DFT results

When Be₃Os₂Fe (P6₃/mmc) is calculated with r2SCAN, the NN Be–Be separation is 2.15 Å, the distance between the nearest iron and beryllium atoms is 2.22 Å and the distance between the nearest osmium and beryllium atoms is 2.53 Å.
We ran r2SCAN on AuCaSrP (F4̄3m) and found that its distance between the nearest calcium and gold atoms is 3.17 Å, its distance between the nearest strontium and gold atoms is 3.17 Å and its distance between the nearest strontium and phosphorus atoms is 3.17 Å.
We ran r2SCAN on W6Mo (R-3) and found that its distance between the nearest tungsten and molybdenum atoms is 2.74 Å and its NN W–W separation is 2.74 Å.
We ran r2SCAN on NpLi₂N₂ (P3̄m1) and found that its distance between the nearest lithium and nitrogen atoms is 2.08 Å and its distance between the nearest neptunium and nitrogen atoms is 2.38 Å.
When YMnRh2 (Fm-3m) is calculated with r2SCAN, the distance between the nearest manganese and rhodium atoms is 2.80 Å and the distance between the nearest yttrium and rhodium atoms is 2.80 Å.
We ran r2SCAN on HfBi (Cmcm) and found that its distance between the nearest hafnium and bismuth atoms is 2.89 Å.
We ran r2SCAN on MoGdC₂ (Pnma) and found that its distance between the nearest molybdenum and carbon atoms is 2.06 Å and its distance between the nearest gadolinium and carbon atoms is 2.47 Å.
We ran r²SCAN+rVV10 on C18H13NO4 (P-1) and found that its distance between the nearest hydrogen and oxygen atoms is 0.97 Å, its distance between the nearest carbon and hydrogen atoms is 1.08 Å, its distance between the nearest carbon and oxygen atoms is 1.20 Å, its NN C–C separation is 1.36 Å and its distance between the nearest carbon and nitrogen atoms is 1.40 Å.
We ran r2SCAN on Ir₄RaS₈ (C2/m) and found that its distance between the nearest iridium and sulfur atoms is 2.27 Å and its distance between the nearest radium and sulfur atoms is 3.19 Å.
When Rh₃Pu₂P (R3̄m) is calculated with r2SCAN, the distance between the nearest rhodium and phosphorus atoms is 2.48 Å and the NN Pu–Pu separation is 2.72 Å.
We ran r2SCAN on Ti₃CrMg₂S₈ (R3̄m) and found that its distance between the nearest magnesium and sulfur atoms is 2.42 Å, its distance between the nearest chromium and sulfur atoms is 2.46 Å and its distance between the nearest titanium and sulfur atoms is 2.49 Å.
We ran r²SCAN+rVV10 on TlRbGeSe₂S (C2/m) and found that its distance between the nearest germanium and sulfur atoms is 2.29 Å, its distance between the nearest germanium and selenium atoms is 2.30 Å, its distance between the nearest thallium and selenium atoms is 3.05 Å and its distance between the nearest rubidium and selenium atoms is 3.46 Å.
We ran r2SCAN on Pd₄Sr₂Ge₃As (P4̄m2) and found that its distance between the nearest palladium and germanium atoms is 2.53 Å, its distance between the nearest palladium and arsenic atoms is 2.57 Å and its distance between the nearest strontium and germanium atoms is 3.31 Å.
When Pd₄Ba₂As₃P (P4̄m2) is calculated with r2SCAN, the distance between the nearest palladium and arsenic atoms is 2.51 Å, the distance between the nearest palladium and phosphorus atoms is 2.51 Å and the distance between the nearest barium and arsenic atoms is 3.37 Å.
We ran r2SCAN on RuFe₃Ta₄ (P4/mmm) and found that its distance between the nearest tantalum and iron atoms is 2.66 Å and its distance between the nearest tantalum and ruthenium atoms is 2.70 Å.
We ran r²SCAN+rVV10 on Cu6TaVTe8 (P-4m2) and found that its distance between the nearest copper and tellurium atoms is 2.55 Å, its distance between the nearest vanadium and tellurium atoms is 2.56 Å and its distance between the nearest tantalum and tellurium atoms is 2.66 Å.